Simulation summary

Q: What does r2SCAN+rVV10 give for a surface Mo atom (bonded to H and 10 Mo; level with the adsorbate-free surface's top heavy atom; one of 2 alike) beside the adsorbed product of the step AlHMe2 → AlMe2* + H* on bare Mo(110) (coverage 0.89 per nm²) (remark: the product may have lower forms)?
A: The internuclear distance of the molybdenum-hydrogen bond is 2.02 angstrom, the shortest Mo–Mo bond length is 2.66 angstrom and the maximum bond distance r$_{max}$(Mo–Mo) is 3.15 angstrom.